Computed values

Crystal  Symmetry  System  Method  Remark  Result  lab value
Bi4AsPSe3S  Cm  -  HISS  -  calculated band gap 0.72 eV  -
MnPtO3  R-3  -  mBEEF  doubtful: it includes the strain energy of another functional's geometry  formation energy -1.20 eV/atom  -
NbMoCN  R3m  -  r²SCAN+rVV10  -  volume 10.8 Å³/atom  -
Pb3MgS4  Amm2  -  HSE06  -  calculated smallest direct gap 1.522 eV  -
HfTiSn2  P4/mmm  -  r²SCAN  -  volume 20.6 Å³/atom  -
ZnIn2S2Se2  P1  at 2 gigapascals  PBEsol+D3  -  calculated band gap 1.16 eV  -
CaFeMnGe2  I-4m2  -  GGA-PBEsol  -  calculated band gap 0.00 eV  -
Lu5YO9  P3m1  -  PET-OMAD-S+D3(BJ) (machine-learned potential)  doubtful: it relaxed to a cell whose proportions differ from the given one's by over 8%  elastic constant C44 131.8 GPa; Poisson's ratio (Hill average) 0.197; longitudinal speed of sound in a polycrystal 5.655 km/s; transverse speed of sound in a polycrystal 3.472 km/s; elastic Debye temperature 496.6 K  -
PdGaAl  F-43m  -  SevenNet-0 (machine-learned potential)  -  volume 17.6 Å³/atom  -
HfTiSe6  Pm  -  r²SCAN+D3(BJ)  -  volume 22.6 Å³/atom  -
Mg2Sc2Cd3Zn  P-4m2  -  HSE06  -  formation energy -0.26 eV/atom  -
AuAg4  I4/m  at 5 gigapascals  LDA  -  density of states within about 0.2 eV of the Fermi level 0.261 states/eV per atom  -
WMoRhCu  Pmmm  -  MS2  doubtful: it includes the strain energy of another functional's geometry  formation energy 0.11 eV/atom  -
AsNO  Cc  -  GW (G0W0@r²SCAN)  -  calculated smallest direct gap 5.605 eV  -
Pb5Se4Te  R-3m  under biaxial strain of -1% in the (0001) plane  SevenNet-0 (machine-learned potential)  without LO-TO splitting  highest zone-center phonon 138 cm-1  -
Ni3In  Pm-3m  -1% uniaxial strain along [110]  r²SCAN  -  density 9.585 g/cm³; mean distance to the nearest neighbour 2.589 Å; shortest distance from Ni to its first shell of neighbours 2.589 Å; longest distance from Ni to its first shell of neighbours 2.617 Å; mean transverse strain 0.301 %  -
Be2Zn2TeS3  Cm  -  r²SCAN  -  formation energy -0.90 eV/atom  -
LiO  P42/mmc  -  GGA-PBEsol  doubtful  mean Fermi velocity 2.809 10⁵ m/s; Drude plasma energy (in the basal plane) 1.521 eV  -
AgHgInS3  Cm  -  PET-OMat-S (machine-learned potential)  -  shear modulus (Hill average) 15.76 GPa; Young's modulus (Hill average) 42.83 GPa; Poisson's ratio (Hill average) 0.359; longitudinal speed of sound in a polycrystal 3.586 km/s; transverse speed of sound in a polycrystal 1.683 km/s; elastic Debye temperature 190.8 K  -
CdSe  R3m  -  r²SCAN  -  lowest optical phonon at the zone centre (negative if imaginary) 24.43 cm⁻¹  -
TaVPt6  Cmmm  +2.4% biaxial strain in the (001) plane  LDA  -  magnetic moment 0.04 μB/atom  -
Pt5Au  P4/mmm  -  GGA-PBEsol  -  formation energy 0.02 eV/atom  -
BaCa2P2  P-3m1  uniaxially strained by +3% along [11-20], zero transverse strain  r²SCAN  -  static dielectric constant 14.9  -
NaSrCdBi  F-43m  -  GGA-PBEsol  -  bulk modulus 28 GPa  -
HfPd5Zn  P4/mmm  -  PET-OMat-S (machine-learned potential)  -  volume 16.5 Å³/atom  -
ZnSbInS4  Imma  -  GGA-PBEsol  -  lowest optical phonon at the zone centre (negative if imaginary) 32.60 cm⁻¹; mean lattice thermal conductivity at 300 K 2.799 W/(m K); mean lattice thermal conductivity at 300 K with a single isotope of each element 2.807 W/(m K)  -
GaAlPN  P3m1  -  GGA-PBEsol  -  volume 15.4 Å³/atom  -
Ba2HFCl2  P-4m2  -  vdW-DF2  -  lowest optical phonon at the zone centre (negative if imaginary) 76.90 cm⁻¹  -
Sc4Sb3Se  Pm-3m  -  TPSS  -  density of states within about 0.2 eV of the Fermi level 0.302 states/eV per atom  -
AgZnGaS3  Cm  -  r²SCAN  -  lowest optical phonon at the zone centre (negative if imaginary) 44.89 cm⁻¹  -
Ru3CuAl2  P4/mmm  -  HSE06  -  formation energy -0.31 eV/atom  -
CdS  R3m  -  SCAN+rVV10  -  formation energy -0.79 eV/atom  CdS (α (hexagonal), P63mc): formation enthalpy -162 kJ/mol (298 K)